Calculated properties

compound; space group; theory; average distance from Ni to its 11 nearest neighbors [angstrom]
Al3Ga3Ni2Pt2; Pm; GGA-PBE; 2.639